Computed values

compound, system, method, remark, (+4/+3) CTL referenced to the VBM of β-Ga2O3 [eV], (+3/+2) CTL referenced to the VBM of β-Ga2O3 [eV]
near-interface O vacancy complexed with 2 H atoms at a-Al2O3/β-Ga2O3(-201), 0.7 Å into the amorphous Al2O3 from interface 2, DFT-r2SCAN, one site in one model; a metastable level in HSE06; the passivant doesn't stay bonded at the defect; its depth differs with its charge; the same calculation in HSE06 missed its lab check, 2.65, 1.49